Crystal & Symmetry & System & Theory & Remark & Result \\
\hline
WMoS$_{2}$Te$_{2}$ & P2$_{1}$/m & point defect Sb$_{Mo}$, 1 in 4 & HSE06+D3(BJ) & - & energy of substitution 3.93 eV \\
ScGaAlN3 & Cmc21 & Mg substituting for Sc, 1 in 4 & DFT (PBEsol) & doubtful & energy of substitution 3.42 eV \\
Ru$_{2}$Zn$_{11}$In & P1 & close pair & HSE06 hybrid DFT & - & electronic density of states near the Fermi level (within about 0.4 eV) 0.296 states/eV per atom \\
Mg$_{2}$Hg$_{3}$Te$_{3}$SSe & C222$_{1}$ & - & DFT (PBEsol) & - & heat of formation -0.47 eV atom⁻¹ \\